Mg<sub>3</sub>Sn, film with its surfaces parallel to the (0001) planes, about 10 Å thick, with zinc in place of the outermost magnesium by LDA → vacuum work function 4.52 eV
PtAuIn4 [R-3m], neutral Au vacancy, 24-atom cell by LDA → average DOS within approximately ±0.4 eV of the Fermi level 0.409 states/eV per atom